Computed values

## Al(N(CH3)2)2(Me-amd) adsorbed on Al/Cu-terminated θ-CuAl2(101), Me-amd: N,N'-dimethylacetamidinate
detailed balance with unit sticking on optB88-vdW//rev-vdW-DF2 results
remark: the same calculation in rev-vdW-DF2 missed its lab check on binding energies
log₁₀ of the desorption rate coefficient in s⁻¹ at 200 °C: -1.6
log₁₀ of the desorption rate coefficient in s⁻¹ at 300 °C: 2.6
log₁₀ of the desorption rate coefficient in s⁻¹ at 400 °C: 5.5

## Al(Me-amd)I2 surface species on Al/Ir-terminated IrAl(110), Me-amd: N,N'-dimethylacetamidinate
detailed balance with unit sticking on optB88-vdW//rev-vdW-DF2 results
remark: the same calculation in rev-vdW-DF2 missed its lab check on binding energies; an adsorbate has partly split; some starts fell apart, so it may be short-lived
log₁₀ of the desorption rate coefficient in s⁻¹ at 300 °C: -1.2
log₁₀ of the desorption rate coefficient in s⁻¹ at 400 °C: 2.1

## Al(C2H5)F2 adsorbed on Al-terminated NiAl(100)
detailed balance with unit sticking on RPBE//rev-vdW-DF2 results
remark: the same calculation in rev-vdW-DF2 missed its lab check on binding energies
log₁₀ of the desorption rate coefficient in s⁻¹ at 200 °C: -1.0
log₁₀ of the desorption rate coefficient in s⁻¹ at 300 °C: 2.2
log₁₀ of the desorption rate coefficient in s⁻¹ at 400 °C: 4.5

## C(CH$_{3}$)(SiCl$_{3}$)CHCHCHCH ring adsorbed on the silicon-terminated (210) face of HfSi (axes ordered b < c < a)
detailed balance with unit sticking on r2SCAN+rVV10//rev-vdW-DF2 results
remark: the same calculation in rev-vdW-DF2 missed its lab check on binding energies
log₁₀ of the desorption rate coefficient in s⁻¹ at 200 °C: 5.6
log₁₀ of the desorption rate coefficient in s⁻¹ at 300 °C: 7.9
log₁₀ of the desorption rate coefficient in s⁻¹ at 400 °C: 9.5

## AlH$_{2}$F at Al-terminated ZrAl$_{3}$(110) (D0₂₃ phase)
detailed balance with unit sticking on rev-vdW-DF2 results
remark: this method missed its lab check on binding energies
log₁₀ of the desorption rate coefficient in s⁻¹ at 200 °C: -4.0
log₁₀ of the desorption rate coefficient in s⁻¹ at 300 °C: -0.4
log₁₀ of the desorption rate coefficient in s⁻¹ at 400 °C: 2.2

## CH$_{3}$CH(CH$_{3}$)OH adsorbed on the Pt (111) facet
detailed balance with unit sticking on optB88-vdW//rev-vdW-DF2 results
remark: the same calculation in rev-vdW-DF2 missed its lab check on binding energies
log₁₀ of the desorption rate coefficient in s⁻¹ at 200 °C: 8.4
log₁₀ of the desorption rate coefficient in s⁻¹ at 300 °C: 9.7
log₁₀ of the desorption rate coefficient in s⁻¹ at 400 °C: 10.6

## cyclo[CH(SiI3)CHCHCHCH] adsorbed on Si/Ti-terminated Ti5Si3(0001)
detailed balance with unit sticking on optB88-vdW//rev-vdW-DF2 results
remark: the same calculation in rev-vdW-DF2 missed its lab check on binding energies; the program warned about an electronic state; some starts fell apart, so it may be short-lived
log₁₀ of the desorption rate coefficient in s⁻¹ at 200 °C: -6.0
log₁₀ of the desorption rate coefficient in s⁻¹ at 300 °C: -1.6
log₁₀ of the desorption rate coefficient in s⁻¹ at 400 °C: 1.5

## CH3CHCH2 adsorbed on Al/Cu-terminated η2-CuAl(001) (axes b < c < a)
detailed balance with unit sticking on rev-vdW-DF2 results
remark: this method missed its lab check on binding energies
log₁₀ of the desorption rate coefficient in s⁻¹ at 200 °C: 4.5
log₁₀ of the desorption rate coefficient in s⁻¹ at 300 °C: 6.8
log₁₀ of the desorption rate coefficient in s⁻¹ at 400 °C: 8.3

## AlH$_{3}$(N(CH$_{3}$)$_{3}$) on the Al-terminated Ni$_{2}$Al$_{3}$(10$\bar{1}$1) surface
detailed balance with unit sticking on r2SCAN+rVV10//rev-vdW-DF2 results
remark: the same calculation in rev-vdW-DF2 missed its lab check on binding energies
log₁₀ of the desorption rate coefficient in s⁻¹ at 200 °C: -6.8
log₁₀ of the desorption rate coefficient in s⁻¹ at 300 °C: -2.5
log₁₀ of the desorption rate coefficient in s⁻¹ at 400 °C: 0.5

## Zr(CH3O)(MeCp)2(CH3) adsorbed on Si-terminated ZrSi2(021) (axes c < a < b)
detailed balance with unit sticking on rev-vdW-DF2 results
remark: this method missed its lab check on binding energies
log₁₀ of the desorption rate coefficient in s⁻¹ at 200 °C: 5.2
log₁₀ of the desorption rate coefficient in s⁻¹ at 300 °C: 7.6
log₁₀ of the desorption rate coefficient in s⁻¹ at 400 °C: 9.3

## SiI$_{3}$OCH(CH$_{2}$N(CH$_{3}$)$_{2}$)(CH$_{3}$) adsorbed on NiSi(010) with mixed Ni/Si termination (lattice axes ordered b < a < c)
detailed balance with unit sticking on optB88-vdW//rev-vdW-DF2 results
remark: the same calculation in rev-vdW-DF2 missed its lab check on binding energies; the surface itself rearranges
log₁₀ of the desorption rate coefficient in s⁻¹ at 200 °C: 1.2
log₁₀ of the desorption rate coefficient in s⁻¹ at 300 °C: 4.4
log₁₀ of the desorption rate coefficient in s⁻¹ at 400 °C: 6.6

## C$_{2}$H$_{2}$ adsorbed on the Ir (100) facet
detailed balance with unit sticking on RPBE//rev-vdW-DF2 results
remark: the same calculation in rev-vdW-DF2 missed its lab check on binding energies
log₁₀ of the desorption rate coefficient in s⁻¹ at 200 °C: -13.8
log₁₀ of the desorption rate coefficient in s⁻¹ at 300 °C: -8.4
log₁₀ of the desorption rate coefficient in s⁻¹ at 400 °C: -4.6

## Hf(CH3O)(MeCp)2(CH3) adsorbed on Hf/N-terminated HfN(100)
detailed balance with unit sticking on rev-vdW-DF2 results
remark: this method missed its lab check on binding energies
log₁₀ of the desorption rate coefficient in s⁻¹ at 200 °C: -4.4
log₁₀ of the desorption rate coefficient in s⁻¹ at 300 °C: -0.2
log₁₀ of the desorption rate coefficient in s⁻¹ at 400 °C: 2.7

## adsorbed cyclo-CH$_{2}$CH$_{2}$CH$_{2}$CH$_{2}$CH$_{2}$CH$_{2}$CH$_{2}$CH$_{2}$ on the (100) surface of rhodium
detailed balance with unit sticking on optB88-vdW//rev-vdW-DF2 results
remark: the same calculation in rev-vdW-DF2 missed its lab check on binding energies
log₁₀ of the desorption rate coefficient in s⁻¹ at 200 °C: 5.8
log₁₀ of the desorption rate coefficient in s⁻¹ at 300 °C: 7.6
log₁₀ of the desorption rate coefficient in s⁻¹ at 400 °C: 8.9

## NH3 adsorbed on Al/Ru-terminated RuAl(110)
detailed balance with unit sticking on rev-vdW-DF2 results
remark: this method missed its lab check on binding energies
log₁₀ of the desorption rate coefficient in s⁻¹ at 200 °C: 4.8
log₁₀ of the desorption rate coefficient in s⁻¹ at 300 °C: 6.6
log₁₀ of the desorption rate coefficient in s⁻¹ at 400 °C: 7.8

## SiHI$_{3}$ surface species on tetragonal MoSi$_{2}$(110) with Mo and Si in the outermost layer
detailed balance with unit sticking on rev-vdW-DF2 results
remark: this method missed its lab check on binding energies; some starts fell apart, so it may be short-lived
log₁₀ of the desorption rate coefficient in s⁻¹ at 200 °C: -14.5
log₁₀ of the desorption rate coefficient in s⁻¹ at 300 °C: -9.0
log₁₀ of the desorption rate coefficient in s⁻¹ at 400 °C: -5.1

## adsorbed MoOBr$_{4}$ on Si-terminated Mo$_{5}$Si$_{3}$(110)
detailed balance with unit sticking on optB88-vdW//rev-vdW-DF2 results
remark: the same calculation in rev-vdW-DF2 missed its lab check on binding energies
log₁₀ of the desorption rate coefficient in s⁻¹ at 200 °C: -20.8
log₁₀ of the desorption rate coefficient in s⁻¹ at 300 °C: -14.0
log₁₀ of the desorption rate coefficient in s⁻¹ at 400 °C: -9.2

## CoI$_{2}$/CoSi$_{2}$(110) with mixed Co/Si termination
detailed balance with unit sticking on r2SCAN+rVV10//rev-vdW-DF2 results
remark: the same calculation in rev-vdW-DF2 missed its lab check on binding energies
log₁₀ of the desorption rate coefficient in s⁻¹ at 200 °C: -17.8
log₁₀ of the desorption rate coefficient in s⁻¹ at 300 °C: -11.7
log₁₀ of the desorption rate coefficient in s⁻¹ at 400 °C: -7.4